{"compound": "GaP", "space_group": "No. 136", "lab value": "GaP (F-43m): band gap 2.24 eV (300 K)", "method": "HSE06", "calculated max. energy gap near EF [eV]": 1.879, "calculated gap between the highest occupied and lowest unoccupied levels [eV]": 1.879}
{"compound": "Bi4Sb2Se3Te6", "space_group": "No. 156", "system": "Sb_{Bi}[0] (site 2 of 4), 45-atom cell", "method": "DD-RSH-CAM", "calculated max. energy gap near EF [eV]": 0.487, "calculated gap between the highest occupied and lowest unoccupied levels [eV]": 0.487}